{"compound": "orthorhombic IrTi₄N₂", "space_group": "Cmcm", "method": "r²SCAN", "elastic constant (C44) [GPa]": 107, "elastic constant (C55) [GPa]": 146, "elastic constant (C66) [GPa]": 160}
{"compound": "hexagonal Al₃AuMg₃Ge₂", "space_group": "P-62m", "method": "r²SCAN", "elastic constant (C11) [GPa]": 156, "elastic constant (C12) [GPa]": 53.8, "elastic constant (C13) [GPa]": 39.1, "elastic constant (C33) [GPa]": 173, "elastic constant (C44) [GPa]": 37.2}